Simulation summary

| Compound | Space group | Method | Result |
|---|---|---|---|
| C13H15NO6 | P-1, #2 | r2SCAN+rVV10 | electrons per atom (filled shells, N 2p) 3.9; band centre from the valence band top (filled shells, N 2p) -7.14 eV |
| Rh-Zn-Ga compound Rh5ZnGa4 | P4/mmm, #123 | r2SCAN meta-GGA | mean interband ε2 from 800 to 2500 nm 19 |